DFT results

triclinic Gd₃AuO₆ (P-1, no. 2) by r2SCAN -> stiffness coefficient c44 57.5 GPa, stiffness coefficient c55 76.4 GPa, stiffness coefficient c66 54.7 GPa, stiffness coefficient c14 5.9 GPa, stiffness coefficient c15 -10.2 GPa, stiffness coefficient c16 -4.8 GPa